{"compound": "cyclo-CCCH2CHCCHCHCH2 adsorbed on Rh(211)", "method": "rev-vdW-DF2", "nearest surface Rh distance from adsorbate C [Å]": 2.06, "nearest surface Rh distance from adsorbate H [Å]": 1.99, "maximum C–C bond distance in the adsorbate [Å]": 1.53, "carbon–hydrogen bond length in the adsorbate [Å]": 1.15}